Simulation summary

1. CrN2W (No. 160), (11-20) facet, 8.5 Å slab: HSE (remark: not the ground state) net magnetic moment 0.83 μB/atom
2. ZrNbCo4 (F-43m): mBEEF (remark: doubtful) net magnetic moment 0.81 μB/atom
3. EuHg3 (No. 194), (0001) facet, 10.1 Å slab: GGA-PBEsol (remark: not the ground state) net magnetic moment 1.79 μB/atom
4. EuS2 (No. 71): GGA-PBEsol net magnetic moment 2.00 μB/atom
5. Ni2PdPt (No. 166), (11-20) facet, 6.7 Å slab: GGA-PBEsol net magnetic moment 0.54 μB/atom
6. Co3Ni3Pd (No. 107), (100) facet, 6.3 Å slab: WC net magnetic moment 1.13 μB/atom
7. CrO4U (No. 14), (001) facet, 10.7 Å slab: MS-PBEl net magnetic moment 0.67 μB/atom
8. CrCs2F6Na (No. 225), (110) facet, 9.2 Å slab: HSE net magnetic moment 0.30 μB/atom
9. Ge2Mn2Y (No. 139): r²SCAN net magnetic moment 1.47 μB/atom
10. MnScSi, film with its surfaces parallel to the (100) planes, thickness ≈ 8 Å, indices referred to the ordered cell: HSE net magnetic moment 1.01 μB/atom
11. Ba3FeO9Ta2 (No. 164): AM05 net magnetic moment 0.27 μB/atom
12. CoFe3Ni6 (No. 11), (010) facet, 8.0 Å slab: HSE net magnetic moment 1.68 μB/atom
13. AlO3V (No. 11), (001) facet, 14.0 Å slab: GGA-PBEsol (remark: not the ground state) net magnetic moment 0.40 μB/atom
14. Rb2VF2Cl4 (C2/m), (110) surface, 11.2 Å film: r²SCAN net magnetic moment 0.11 μB/atom
15. BiMnO3 (No. 62), (100) facet, 11.2 Å slab: HISS net magnetic moment 0.80 μB/atom
16. ClI3N4U4 (No. 107): GGA-PBEsol net magnetic moment 0.67 μB/atom
17. MnPbTeO6 (P312), (11-20) surface, 10.2 Å film: WC (remark: not the ground state) net magnetic moment 0.33 μB/atom
18. Fe2Nb2O7 (C2/m), (010) surface, 8.1 Å film: HSEsol net magnetic moment 0.73 μB/atom
19. Ba4FeGaSe2 (No. 6): r²SCAN net magnetic moment 0.30 μB/atom
20. Co5Mn (No. 123), (110) facet, 5.2 Å slab: HSE net magnetic moment 2.23 μB/atom
21. BaMoWO6 (P312): SOGGA net magnetic moment 0.22 μB/atom
22. Co6Ge2Si (P-62m): r2SCAN+rVV10 net magnetic moment 0.77 μB/atom
23. Cu2CoBr4 (I-42m), (101) surface, 9.9 Å film: HISS net magnetic moment 0.43 μB/atom
24. BiIr4O12Y (No. 12): HISS net magnetic moment 0.33 μB/atom
25. Zr3TiVN5 (Imm2), (010) surface, 4.4 Å film: r²SCAN (remark: not the ground state) net magnetic moment 0.20 μB/atom
26. MgMnZn6 (Amm2), (010) surface, 8.3 Å film: BEEF-vdW net magnetic moment 0.31 μB/atom
27. D019 Co3Pt (No. 194): r²SCAN net magnetic moment 1.51 μB/atom
28. AlNi8 (No. 139), (001) facet, 7.0 Å slab: HISS (remark: doubtful: the run may have ended in a false, metastable or unconverged electronic or spin state) net magnetic moment 0.78 μB/atom
29. Al5Co4Ru, film with its surfaces parallel to the (101) planes, ~11 Å slab cut parallel to {510} of the cubic parent structure, with Cu occupying the outermost Al sites: GGA-PBEsol net magnetic moment 0.18 μB/atom
30. Fe4In2Ni (No. 12): GGA-PBEsol net magnetic moment 1.33 μB/atom
31. IrO12RuSr8 (No. 148): r²SCAN net magnetic moment 0.14 μB/atom
32. MnTe6Ti2 (No. 12), two-dimensional structure, 1L: HISS net magnetic moment 0.39 μB/atom